Computed values

With r²SCAN, we obtain for La3ThPa2N6 in C2/m a CIELAB lightness L* of 63, an a* (CIELAB colour) of 1, a CIELAB b* of 24 and a CIELAB chroma of 24.